DFT results

Formula & Case & Functional & Remark & Greatest recoil energy of any of the slab's Si atoms [eV] & Greatest recoil energy of any of the slab's F atoms [eV] \\
\hline
(100)-oriented silicon with 13.5 × 10¹⁴ fluorine atoms/cm² added to its bare p(2×2) asymmetric-dimer surface & one impact of a neutral 5 eV F atom, incident along the normal, aimed at a point 0.1 Å from the highest Si atom, on a line that passes 1.30 Å from F 0.8 Å above the top and 1.50 Å from F 0.6 Å above the top, slab at 0 K & r²SCAN molecular dynamics & the total energy wasn't well conserved; one trajectory, not a mean & 2.05 & 2.06 \\